Simulation summary

Ga vacancy near the Al2O3/In0.5Ga0.5As(110) interface, site 5.0 Å inside In0.5Ga0.5As from interface 1, where the upper (110) face of In0.5Ga0.5As meets Al2O3, with 4 As nearest neighbours; hybrid DFT (HSE06) (remark: one site in one model; one charge is only metastable; the defect moves or rebonds away from this site; not converged with the cell's size; this method missed its lab check); (+1/0) charge transition level above the VBM of In0.5Ga0.5As 0.70 eV; (+1/0) charge transition level below the CBM of In0.5Ga0.5As -0.18 eV; E(+1/0) − E_V, with E_V of amorphous Al2O3 4.76 eV; E_C − E_t (+1/0, a-Al2O3) 0.68 eV; (0/-1) charge transition level above the VBM of In0.5Ga0.5As 0.65 eV; (0/-1) charge transition level below the CBM of In0.5Ga0.5As -0.13 eV